Calculated properties

When hexagonal hafnium rhodium germanide (HfRhGe) in #189 is calculated with DFT-r2SCAN, the formation energy per atom is -0.93 eV/atom. We ran r2SCAN+rVV10 on monoclinic C<sub>7</sub>H<sub>15</sub>ClN<sub>2</sub>O in #4 and found that its formation energy per atom is -0.24 eV/atom. When cubic barium silver bismuth oxide (Ba<sub>2</sub>AgBiO<sub>6</sub>) in #225 is calculated with DFT-r2SCAN, the formation energy per atom is -1.65 eV/atom. We ran DFT-r2SCAN on trigonal thallium strontium cadmium fluoride (Tl<sub>3</sub>SrCd<sub>2</sub>F<sub>9</sub>) in #164 and found that its formation energy per atom is -2.56 eV/atom.